Relaxed structures from a DFT study of Cd on Ga's site at the threading edge (a-type) dislocation in GaN (P63mc)

They can include metastable forms and reference structures, such as a clean host or a free molecule. Learned potentials proposed many of the starting structures, and made any amorphous part.

The defect in the dipole's cell (CdGa339N340, charge -1), relaxed in r2SCAN:
680
Lattice="27.1054 0 -0.0001 1.511 27.6512 -0.0001 0 0 10.3674" pbc="T T T"
Ga 22.858 1.601 0
Ga 26.245 1.75 0.002
Ga 2.553 1.931 0.002
Ga 9.425 1.945 0
Ga 21.162 4.28 -0.001
Ga 24.465 4.351 -0.001
Ga 4.12 4.732 0.003
Ga 7.865 4.752 0.003
Ga 19.522 7.014 0
Ga 22.72 7.034 0.001
Ga 25.911 7.143 0
Ga 1.946 7.349 0
Ga 17.974 9.808 0.002
Ga 21.075 9.773 0.003
Ga 24.167 9.848 0.006
Ga 14.91 9.944 0
Ga 27.195 10.043 0.006
Ga 11.896 10.133 0.002
Ga 3.013 10.374 0.001
Ga 19.52 12.545 0.001
Ga 22.581 12.563 0.005
Ga 25.589 12.764 0.006
Ga 1.444 13.056 0.005
Ga 10.528 13.126 0.001
Ga 4.452 13.265 0.004
Ga 7.515 13.287 0.003
Ga 21.04 15.257 0.004
Ga 24.017 15.467 0.007
Ga 26.98 15.767 0.008
Ga 12.083 15.865 0
Ga 2.895 15.973 0.008
Ga 9.048 16.016 0.004
Ga 5.97 16.056 0.006
Ga 22.405 18.116 0.013
Ga 25.324 18.476 0.016
Ga 1.269 18.682 0.011
Ga 10.626 18.748 0.002
Ga 4.377 18.795 0.007
Ga 7.507 18.816 0.005
Ga 23.185 21.12 0.022
Ga 26.492 21.329 0.007
Ga 2.651 21.487 0.004
Ga 9.117 21.542 0
Ga 5.891 21.557 0.002
Ga 21.022 23.7 0
Ga 17.528 23.9 0.009
Ga 24.533 23.906 0.011
Ga 27.941 24.096 0.004
Ga 4.193 24.24 0.002
Ga 7.505 24.283 0
Ga 26.133 26.66 0.003
Ga 2.438 26.838 0.003
Ga 12.554 26.838 -0.001
Ga 5.832 26.99 0
Ga 9.175 26.99 -0.001
N 19.577 17.966 1.839
N 18.325 21.37 1.778
N 17.976 9.811 1.946
N 21.079 9.774 1.947
N 14.903 9.95 1.947
N 24.174 9.851 1.949
N 27.214 10.049 1.948
N 11.876 10.146 1.947
N 3.036 10.374 1.929
N 8.941 10.419 1.928
N 5.988 10.649 1.905
N 19.527 12.551 1.935
N 22.581 12.567 1.939
N 16.497 12.691 1.938
N 25.587 12.769 1.945
N 13.507 12.915 1.944
N 1.439 13.064 1.944
N 10.531 13.136 1.94
N 4.439 13.292 1.935
N 7.526 13.314 1.934
N 21.054 15.266 1.921
N 18.031 15.395 1.926
N 24.032 15.463 1.938
N 15.079 15.682 1.937
N 26.981 15.778 1.948
N 12.084 15.879 1.941
N 2.89 15.988 1.946
N 9.057 16.031 1.943
N 5.971 16.068 1.945
N 22.501 18.129 1.923
N 16.691 18.443 1.926
N 13.677 18.62 1.938
N 7.51 18.821 1.949
N 10.619 18.757 1.946
N 23.507 21.174 1.937
N 15.433 21.308 1.941
N 12.294 21.452 1.947
N 19.523 1.54 1.963
N 16.188 1.598 1.965
N 22.859 1.578 1.966
N 26.25 1.725 1.966
N 12.807 1.76 1.964
N 2.559 1.908 1.969
N 9.416 1.928 1.968
N 5.992 2.087 1.975
N 17.881 4.282 1.96
N 21.166 4.266 1.961
N 24.474 4.335 1.963
N 14.582 4.376 1.962
N 0.731 4.492 1.966
N 11.236 4.54 1.965
N 4.167 4.706 1.975
N 7.814 4.728 1.975
N 19.524 7.008 1.955
N 22.735 7.028 1.957
N 16.321 7.074 1.955
N 25.958 7.14 1.958
N 13.117 7.213 1.957
N 2.094 7.357 1.957
N 9.889 7.415 1.956
N 5.211 7.795 1.956
N 6.78 7.807 1.956
N 25.377 18.492 1.95
N 1.292 18.694 1.951
N 4.386 18.801 1.951
N 26.598 21.342 1.954
N 2.685 21.484 1.956
N 9.106 21.539 1.953
N 5.898 21.552 1.956
N 21.027 23.669 1.973
N 24.554 23.9 1.973
N 17.478 23.966 1.965
N 14.126 24.073 1.955
N 27.955 24.081 1.964
N 4.197 24.223 1.963
N 10.803 24.214 1.959
N 7.504 24.27 1.961
N 19.348 26.484 1.967
N 22.717 26.472 1.969
N 26.14 26.637 1.967
N 15.921 26.668 1.962
N 2.442 26.813 1.966
N 12.547 26.822 1.963
N 5.829 26.967 1.968
N 9.176 26.97 1.966
Cd 19.849 20.065 2.441
Ga 17.85 0.684 2.59
Ga 21.192 0.675 2.591
Ga 14.462 0.844 2.592
Ga 24.583 0.821 2.594
Ga 0.886 0.997 2.596
Ga 11.081 1.007 2.593
Ga 4.306 1.169 2.593
Ga 7.678 1.172 2.592
Ga 16.215 3.443 2.592
Ga 19.521 3.384 2.593
Ga 22.831 3.422 2.593
Ga 12.876 3.595 2.593
Ga 26.185 3.562 2.595
Ga 2.482 3.748 2.599
Ga 9.495 3.77 2.598
Ga 5.993 3.965 2.599
Ga 17.908 6.124 2.594
Ga 21.135 6.107 2.594
Ga 14.684 6.219 2.593
Ga 24.374 6.174 2.595
Ga 0.529 6.329 2.595
Ga 11.446 6.38 2.593
Ga 3.818 6.529 2.596
Ga 8.174 6.553 2.596
Ga 19.52 8.848 2.595
Ga 16.401 8.916 2.596
Ga 22.651 8.866 2.598
Ga 25.759 8.976 2.6
Ga 13.322 9.057 2.597
Ga 1.702 9.184 2.602
Ga 10.291 9.248 2.599
Ga 4.611 9.552 2.595
Ga 7.378 9.57 2.593
Ga 17.979 11.647 2.592
Ga 21.059 11.606 2.594
Ga 24.136 11.683 2.599
Ga 14.942 11.794 2.593
Ga 27.155 11.893 2.598
Ga 11.946 11.999 2.593
Ga 3.009 12.196 2.598
Ga 8.973 12.241 2.595
Ga 5.989 12.406 2.597
Ga 19.515 14.377 2.583
Ga 22.584 14.387 2.595
Ga 16.491 14.527 2.587
Ga 25.587 14.602 2.598
Ga 13.525 14.767 2.588
Ga 1.441 14.896 2.599
Ga 10.53 14.969 2.593
Ga 4.449 15.097 2.6
Ga 7.508 15.12 2.597
Ga 21.043 17.083 2.567
Ga 18.062 17.233 2.566
Ga 24.018 17.285 2.594
Ga 15.135 17.535 2.579
Ga 26.943 17.616 2.601
Ga 12.116 17.718 2.589
Ga 2.864 17.812 2.6
Ga 5.954 17.89 2.597
Ga 9.053 17.856 2.594
Ga 22.158 19.961 2.554
Ga 16.954 20.284 2.561
Ga 25.099 20.31 2.596
Ga 1.124 20.518 2.594
Ga 13.836 20.454 2.582
Ga 4.309 20.628 2.594
Ga 10.684 20.589 2.588
Ga 7.502 20.651 2.592
Ga 19.128 22.936 2.564
Ga 22.885 22.908 2.592
Ga 15.766 23.126 2.565
Ga 26.309 23.153 2.588
Ga 2.558 23.311 2.591
Ga 12.433 23.281 2.582
Ga 5.863 23.384 2.591
Ga 9.143 23.373 2.588
Ga 21.028 25.554 2.583
Ga 24.466 25.727 2.592
Ga 17.585 25.762 2.592
Ga 14.202 25.902 2.587
Ga 27.881 25.909 2.593
Ga 4.165 26.061 2.592
Ga 7.504 26.111 2.591
Ga 10.835 26.053 2.589
N 17.911 6.128 4.547
N 21.129 6.113 4.548
N 14.708 6.219 4.546
N 24.35 6.179 4.547
N 0.449 6.32 4.545
N 11.531 6.366 4.543
N 3.562 6.488 4.525
N 8.437 6.51 4.525
N 19.517 8.841 4.54
N 16.402 8.905 4.539
N 22.645 8.859 4.541
N 13.339 9.042 4.539
N 25.745 8.964 4.541
N 1.664 9.163 4.537
N 10.332 9.224 4.536
N 4.54 9.536 4.507
N 7.454 9.554 4.506
N 17.969 11.629 4.532
N 21.059 11.59 4.534
N 24.146 11.666 4.537
N 14.937 11.78 4.535
N 27.163 11.876 4.539
N 11.942 11.978 4.537
N 3.007 12.189 4.529
N 8.979 12.234 4.527
N 5.991 12.37 4.517
N 19.504 14.344 4.516
N 22.599 14.36 4.526
N 16.493 14.523 4.526
N 25.599 14.589 4.536
N 13.517 14.746 4.534
N 1.45 14.885 4.538
N 10.523 14.957 4.534
N 4.456 15.08 4.534
N 7.502 15.102 4.532
N 21.061 17.006 4.489
N 18.1 17.245 4.502
N 24.012 17.277 4.523
N 15.152 17.517 4.525
N 26.932 17.605 4.544
N 12.121 17.707 4.536
N 2.862 17.803 4.543
N 9.05 17.847 4.539
N 5.951 17.883 4.541
N 17.143 20.259 4.525
N 13.9 20.45 4.542
N 4.296 20.633 4.55
N 10.7 20.589 4.545
N 7.502 20.654 4.547
N 19.202 22.959 4.546
N 15.78 23.135 4.541
N 12.437 23.294 4.548
N 17.845 0.706 4.558
N 21.196 0.702 4.559
N 14.466 0.861 4.556
N 24.584 0.852 4.558
N 0.886 1.028 4.56
N 11.082 1.031 4.558
N 4.311 1.203 4.564
N 7.673 1.204 4.563
N 19.519 3.4 4.554
N 22.829 3.443 4.555
N 16.215 3.459 4.553
N 12.885 3.608 4.554
N 26.177 3.583 4.556
N 2.47 3.763 4.563
N 9.509 3.781 4.562
N 5.994 4.025 4.575
N 21.86 19.865 4.612
N 24.956 20.3 4.554
N 28.186 20.518 4.553
N 22.863 22.955 4.567
N 26.298 23.169 4.559
N 2.555 23.329 4.556
N 5.861 23.4 4.553
N 9.143 23.386 4.551
N 21.032 25.588 4.562
N 17.598 25.76 4.56
N 24.467 25.757 4.56
N 14.204 25.924 4.553
N 27.881 25.939 4.558
N 4.168 26.09 4.558
N 7.503 26.133 4.556
N 10.831 26.078 4.556
N 20.331 19.866 4.766
Ga 4.885 7.712 5.09
Ga 7.111 7.73 5.091
Ga 16.187 1.615 5.182
Ga 19.52 1.555 5.183
Ga 22.858 1.601 5.184
Ga 12.816 1.772 5.184
Ga 26.245 1.751 5.185
Ga 2.553 1.931 5.185
Ga 9.425 1.946 5.184
Ga 5.994 2.119 5.182
Ga 17.881 4.294 5.182
Ga 21.162 4.28 5.183
Ga 14.59 4.387 5.181
Ga 24.465 4.351 5.183
Ga 0.71 4.505 5.181
Ga 11.26 4.547 5.179
Ga 4.12 4.732 5.187
Ga 7.865 4.752 5.187
Ga 19.522 7.014 5.184
Ga 22.72 7.034 5.184
Ga 16.333 7.077 5.182
Ga 25.911 7.143 5.184
Ga 13.165 7.212 5.18
Ga 1.946 7.349 5.184
Ga 10.041 7.403 5.182
Ga 17.974 9.809 5.185
Ga 21.075 9.773 5.187
Ga 24.167 9.848 5.19
Ga 14.911 9.946 5.185
Ga 27.196 10.042 5.19
Ga 11.896 10.133 5.185
Ga 3.013 10.374 5.184
Ga 8.969 10.417 5.183
Ga 5.99 10.574 5.172
Ga 19.521 12.546 5.183
Ga 22.583 12.562 5.19
Ga 16.498 12.695 5.182
Ga 25.591 12.762 5.19
Ga 13.504 12.9 5.182
Ga 1.445 13.056 5.189
Ga 10.529 13.126 5.185
Ga 4.453 13.265 5.188
Ga 7.516 13.287 5.187
Ga 21.044 15.255 5.177
Ga 18.059 15.427 5.17
Ga 24.024 15.462 5.191
Ga 15.085 15.669 5.177
Ga 26.983 15.766 5.191
Ga 12.085 15.866 5.184
Ga 2.897 15.973 5.192
Ga 9.05 16.016 5.188
Ga 5.971 16.056 5.19
Ga 19.674 18.095 5.176
Ga 22.435 18.1 5.195
Ga 16.751 18.422 5.161
Ga 25.334 18.475 5.198
Ga 13.71 18.606 5.18
Ga 1.274 18.683 5.195
Ga 10.629 18.748 5.185
Ga 4.379 18.795 5.191
Ga 7.509 18.816 5.188
Ga 18.895 21.12 5.168
Ga 23.227 21.129 5.206
Ga 15.586 21.288 5.164
Ga 26.504 21.331 5.19
Ga 12.342 21.447 5.18
Ga 2.655 21.488 5.188
Ga 9.119 21.542 5.184
Ga 5.892 21.557 5.187
Ga 21.031 23.698 5.174
Ga 17.525 23.902 5.171
Ga 24.537 23.911 5.188
Ga 14.148 24.076 5.175
Ga 27.943 24.098 5.186
Ga 4.194 24.241 5.185
Ga 10.81 24.226 5.181
Ga 7.506 24.283 5.184
Ga 19.345 26.496 5.18
Ga 22.716 26.494 5.182
Ga 15.938 26.668 5.185
Ga 26.135 26.662 5.187
Ga 2.439 26.839 5.186
Ga 12.554 26.838 5.182
Ga 5.833 26.991 5.184
Ga 9.175 26.99 5.183
N 19.521 1.534 7.148
N 16.19 1.592 7.148
N 22.858 1.575 7.15
N 12.813 1.751 7.148
N 17.88 4.28 7.144
N 21.165 4.264 7.145
N 24.473 4.334 7.147
N 14.583 4.374 7.146
N 11.238 4.538 7.149
N 19.524 7.008 7.139
N 22.735 7.028 7.14
N 16.321 7.074 7.139
N 25.957 7.141 7.142
N 13.118 7.213 7.141
N 2.093 7.358 7.14
N 9.89 7.414 7.139
N 5.211 7.795 7.14
N 6.78 7.807 7.14
N 17.977 9.813 7.13
N 21.079 9.775 7.131
N 24.173 9.854 7.133
N 14.904 9.953 7.131
N 11.876 10.146 7.131
N 27.213 10.05 7.132
N 3.036 10.374 7.113
N 8.942 10.419 7.112
N 5.988 10.649 7.089
N 19.527 12.555 7.119
N 22.577 12.575 7.123
N 16.502 12.699 7.122
N 25.585 12.771 7.129
N 13.508 12.916 7.127
N 1.438 13.065 7.127
N 10.532 13.137 7.124
N 4.439 13.292 7.119
N 7.526 13.314 7.118
N 21.041 15.281 7.098
N 18.046 15.417 7.102
N 24.027 15.467 7.122
N 15.083 15.684 7.121
N 26.978 15.78 7.132
N 12.087 15.88 7.125
N 2.889 15.989 7.13
N 9.058 16.032 7.127
N 5.971 16.069 7.129
N 19.571 18.085 7.096
N 22.495 18.117 7.104
N 16.69 18.436 7.097
N 25.369 18.494 7.134
N 13.683 18.622 7.122
N 1.289 18.694 7.135
N 4.385 18.801 7.135
N 7.511 18.821 7.133
N 10.622 18.758 7.129
N 18.582 21.161 7.102
N 23.479 21.177 7.134
N 15.485 21.304 7.115
N 26.585 21.34 7.14
N 12.312 21.449 7.132
N 2.68 21.483 7.141
N 9.112 21.538 7.137
N 5.898 21.551 7.14
N 17.505 23.894 7.137
N 14.134 24.065 7.138
N 27.955 24.08 7.148
N 4.197 24.222 7.147
N 10.806 24.212 7.142
N 7.505 24.269 7.145
N 15.934 26.645 7.148
N 2.442 26.812 7.15
N 12.55 26.817 7.146
N 26.25 1.725 7.15
N 2.559 1.908 7.153
N 9.418 1.927 7.152
N 5.993 2.087 7.159
N 0.731 4.493 7.15
N 4.167 4.706 7.159
N 7.815 4.727 7.159
N 21.035 23.644 7.152
N 24.558 23.9 7.153
N 19.349 26.466 7.151
N 22.715 26.464 7.153
N 26.141 26.636 7.151
N 5.829 26.967 7.152
N 9.177 26.968 7.15
Ga 19.919 19.927 7.635
Ga 22.142 19.949 7.682
Ga 16.98 20.258 7.743
Ga 17.849 0.673 7.774
Ga 21.191 0.67 7.775
Ga 14.469 0.829 7.776
Ga 24.583 0.821 7.778
Ga 0.886 0.997 7.779
Ga 11.083 1.004 7.777
Ga 4.306 1.169 7.776
Ga 7.679 1.171 7.775
Ga 16.216 3.439 7.776
Ga 19.519 3.38 7.776
Ga 22.83 3.421 7.777
Ga 12.879 3.59 7.777
Ga 26.184 3.562 7.779
Ga 2.482 3.748 7.783
Ga 9.497 3.769 7.781
Ga 5.994 3.965 7.783
Ga 17.908 6.123 7.777
Ga 21.135 6.106 7.778
Ga 14.684 6.217 7.777
Ga 24.374 6.174 7.779
Ga 0.529 6.329 7.778
Ga 11.447 6.379 7.776
Ga 3.818 6.529 7.78
Ga 8.174 6.553 7.78
Ga 19.52 8.848 7.779
Ga 16.401 8.917 7.779
Ga 22.65 8.867 7.781
Ga 25.758 8.978 7.784
Ga 13.323 9.058 7.78
Ga 1.701 9.184 7.785
Ga 10.291 9.248 7.783
Ga 4.611 9.552 7.779
Ga 7.378 9.57 7.777
Ga 17.98 11.649 7.777
Ga 21.058 11.607 7.778
Ga 24.133 11.687 7.783
Ga 14.945 11.799 7.776
Ga 27.153 11.894 7.782
Ga 11.947 11.999 7.777
Ga 3.008 12.196 7.781
Ga 8.974 12.242 7.779
Ga 5.989 12.406 7.78
Ga 19.513 14.378 7.77
Ga 22.575 14.396 7.778
Ga 16.501 14.537 7.769
Ga 25.584 14.604 7.782
Ga 13.527 14.768 7.772
Ga 1.439 14.897 7.783
Ga 10.532 14.971 7.777
Ga 4.448 15.098 7.783
Ga 7.509 15.12 7.781
Ga 21.04 17.082 7.757
Ga 18.052 17.24 7.754
Ga 24.014 17.287 7.786
Ga 15.136 17.535 7.765
Ga 26.938 17.617 7.785
Ga 12.119 17.72 7.773
Ga 2.862 17.812 7.784
Ga 5.954 17.891 7.781
Ga 9.055 17.857 7.778
Ga 25.084 20.309 7.787
Ga 13.861 20.455 7.762
Ga 28.222 20.517 7.778
Ga 4.307 20.628 7.777
Ga 10.693 20.589 7.771
Ga 7.504 20.651 7.775
Ga 19.155 22.916 7.759
Ga 22.902 22.925 7.783
Ga 15.766 23.117 7.761
Ga 26.311 23.153 7.774
Ga 2.559 23.31 7.775
Ga 12.436 23.279 7.767
Ga 5.863 23.384 7.775
Ga 9.145 23.372 7.772
Ga 21.029 25.541 7.768
Ga 17.596 25.719 7.77
Ga 24.469 25.727 7.777
Ga 14.205 25.895 7.772
Ga 27.882 25.908 7.777
Ga 4.165 26.06 7.776
Ga 7.505 26.11 7.775
Ga 10.837 26.051 7.773
N 17.844 0.705 9.741
N 21.196 0.702 9.742
N 14.467 0.859 9.738
N 24.584 0.85 9.742
N 0.886 1.027 9.743
N 11.082 1.03 9.741
N 4.311 1.203 9.747
N 7.673 1.204 9.746
N 19.519 3.399 9.737
N 22.829 3.442 9.738
N 16.215 3.459 9.737
N 12.885 3.607 9.737
N 26.177 3.582 9.739
N 2.47 3.763 9.747
N 9.509 3.78 9.746
N 17.911 6.128 9.73
N 21.129 6.113 9.731
N 14.708 6.218 9.729
N 24.35 6.179 9.731
N 0.449 6.32 9.728
N 11.531 6.366 9.727
N 3.562 6.488 9.709
N 8.436 6.51 9.709
N 19.517 8.841 9.724
N 16.402 8.905 9.723
N 22.645 8.86 9.725
N 13.339 9.041 9.722
N 25.744 8.965 9.724
N 1.664 9.164 9.721
N 10.332 9.223 9.719
N 4.54 9.536 9.691
N 7.453 9.554 9.69
N 17.969 11.628 9.715
N 21.058 11.59 9.717
N 24.144 11.668 9.72
N 14.936 11.778 9.718
N 27.161 11.877 9.723
N 11.941 11.977 9.72
N 3.006 12.19 9.713
N 8.979 12.234 9.711
N 5.99 12.37 9.701
N 19.501 14.344 9.702
N 22.593 14.362 9.708
N 16.489 14.518 9.707
N 25.594 14.593 9.72
N 13.514 14.744 9.717
N 1.447 14.885 9.722
N 10.522 14.957 9.718
N 4.455 15.08 9.717
N 7.5 15.102 9.716
N 21.055 17 9.663
N 18.067 17.227 9.674
N 23.992 17.286 9.714
N 15.141 17.513 9.71
N 26.925 17.606 9.727
N 12.116 17.707 9.719
N 2.858 17.803 9.727
N 9.048 17.847 9.723
N 5.949 17.884 9.725
N 20.228 19.847 9.703
N 21.802 19.863 9.721
N 17.105 20.234 9.688
N 24.936 20.298 9.739
N 13.896 20.451 9.721
N 28.179 20.518 9.736
N 4.293 20.632 9.733
N 10.698 20.589 9.727
N 7.5 20.654 9.73
N 19.21 22.967 9.716
N 15.782 23.13 9.732
N 26.295 23.168 9.743
N 2.553 23.329 9.739
N 12.436 23.294 9.732
N 5.86 23.4 9.737
N 9.142 23.386 9.734
N 21.031 25.588 9.744
N 17.598 25.752 9.735
N 24.465 25.753 9.744
N 14.204 25.922 9.736
N 27.881 25.937 9.742
N 4.168 26.089 9.742
N 7.503 26.133 9.74
N 10.831 26.078 9.739
N 5.994 4.025 9.759
N 22.855 22.954 9.754
Ga 4.884 7.712 10.274
Ga 7.11 7.73 10.274
Ga 19.644 18.071 10.338
Ga 18.821 21.126 10.32
Ga 16.187 1.615 10.366
Ga 19.519 1.554 10.366
Ga 12.817 1.772 10.366
Ga 5.993 2.119 10.366
Ga 17.881 4.293 10.366
Ga 14.59 4.387 10.364
Ga 0.71 4.505 10.365
Ga 11.26 4.547 10.362
Ga 16.333 7.076 10.366
Ga 13.165 7.211 10.364
Ga 10.041 7.403 10.366
Ga 8.969 10.417 10.366
Ga 5.99 10.574 10.356
Ga 16.496 12.693 10.365
Ga 13.503 12.899 10.366
Ga 18.052 15.42 10.365
Ga 15.082 15.666 10.36
Ga 16.738 18.414 10.355
Ga 13.704 18.608 10.363
Ga 15.58 21.283 10.362
Ga 12.34 21.447 10.362
Ga 14.147 24.075 10.362
Ga 10.81 24.226 10.365
Ga 19.342 26.496 10.363
Ga 22.715 26.494 10.366
Ga 15.939 26.666 10.366
